Relaxed structures from a DFT study of the aqueous cleavage of the Al-N bond of Al(OH)F(H2O)-NHAl(OH)2(H2O) (a cluster model of AlN) by HCl; 3 further explicit waters, its parts already together

They can include metastable forms and fragments. Learned potentials proposed many of the starting structures.

The reactants' complex (2 Al, 1 Cl, 1 F, 15 H, 1 N and 8 O atoms, singlet), relaxed in B3LYP-D4 in a continuum of water:
28
pbc="F F F"
O -3.435 0.891 2.4
Al -2.05 0.037 1.772
O -2.532 -0.95 0.378
O -1.154 -0.999 2.898
N -0.624 1.139 1.152
Al 0.945 0.333 0.251
O -0.238 -0.755 -0.788
O 2.42 -0.629 -0.672
F 2.16 1.311 1.057
Cl 1.273 -2.372 -2.922
O 0.897 0.667 -3.67
O 1.073 -1.075 1.613
O 0.883 1.627 -1.219
H -3.313 1.464 3.169
H -3.288 -0.664 -0.154
H 0.057 -1.409 -1.465
H -1.561 -1.81 3.231
H -0.257 1.682 1.941
H -1.179 -0.945 -0.463
H 0.05 0.795 -4.126
H 2.197 -1.233 -1.43
H 3.161 -0.076 -0.967
H 0.984 -0.309 -3.56
H -1.008 1.847 0.517
H 0.257 -1.155 2.217
H 1.853 -1.012 2.186
H 0.871 1.279 -2.166
H 1.558 2.323 -1.181

The products' complex (2 Al, 1 Cl, 1 F, 15 H, 1 N and 8 O atoms, singlet), relaxed in B3LYP-D4 in a continuum of water:
28
pbc="F F F"
O 1.094 0.893 0.013
Al -0.323 1.588 -0.872
O -0.978 2.776 0.222
O 0.088 2.021 -2.497
N -1.537 0.106 -1.076
Al 1.315 -2.384 -1.569
O 0.599 -3.058 -0.122
O 2.329 -1.003 -1.157
F -0.005 -1.875 -2.54
Cl 2.454 -3.85 -2.706
O -0.911 2.419 2.895
O 0.542 0.146 2.407
O -1.195 -1.635 1.277
H 1.627 0.147 -0.458
H -1.684 3.362 -0.082
H 0.623 2.809 -2.661
H -0.134 -0.53 2.158
H -1.644 -0.43 -0.197
H -2.474 0.388 -1.382
H 2.949 -0.664 -1.818
H -1.179 -0.57 -1.768
H -0.394 3.138 3.289
H -0.948 2.624 1.923
H 0.937 0.601 0.986
H 0.025 0.932 2.712
H 1.184 -3.501 0.509
H -0.561 -2.218 0.773
H -1.799 -2.233 1.741

An intermediate (2 Al, 1 Cl, 1 F, 15 H, 1 N and 8 O atoms, singlet), relaxed in B3LYP-D4 in a continuum of water:
28
pbc="F F F"
O -0.527 1.869 -0.686
Al 0.302 0.776 -1.82
O 1.658 1.45 -2.684
O -0.896 0.146 -2.961
N 0.721 -0.656 -0.639
Al -0.699 -1.719 0.283
O -1.486 0 0.86
O 0.272 -1.69 1.987
F -2.085 -2.507 1.028
Cl 0.409 -3.736 -0.198
O 1.104 2.633 1.34
O 1.285 0.495 2.976
O -1.701 -1.751 -1.402
H -1.062 2.601 -1.022
H 2.388 1.829 -2.175
H -1.26 0.821 0.324
H -0.603 -0.138 -3.838
H 1.296 -1.339 -1.142
H -2.443 -0.007 1.015
H 1.961 2.857 0.946
H 0.971 -2.36 2.052
H 0.651 -0.826 2.356
H 0.52 2.396 0.573
H 1.347 -0.297 0.089
H 1.217 1.285 2.374
H 0.821 0.751 3.788
H -1.497 -1.053 -2.108
H -2.663 -1.829 -1.316

The products' complex (2 Al, 1 Cl, 1 F, 15 H, 1 N and 8 O atoms, singlet), relaxed in B3LYP-D4 in a continuum of water:
28
pbc="F F F"
O 0.56 -0.982 -0.753
Al -0.723 0.125 -1.54
O -1.746 1 -0.375
O -0.752 0.201 -3.304
N -2.042 -1.432 -1.453
Al 2.117 1.286 1.714
O 2.536 -0.006 0.604
O 1.432 2.505 0.658
F 0.968 0.779 2.886
Cl 3.844 2.003 2.826
O -1.471 -0.247 2.05
O -0.466 -2.57 1.085
O 0.562 1.592 -1.582
H 0.224 -1.681 -0.113
H -1.506 1.918 -0.192
H -1.28 -0.448 -3.785
H 0.194 -2.928 1.698
H -1.722 -2.276 -1.938
H -2.272 -1.719 -0.497
H 0.938 3.251 1.025
H -2.93 -1.169 -1.892
H -0.656 0.153 2.413
H -1.61 0.223 1.185
H 1.362 -0.568 -0.283
H -0.865 -1.785 1.55
H 3.083 -0.74 0.915
H 1.309 1.531 -2.196
H 0.909 1.982 -0.708
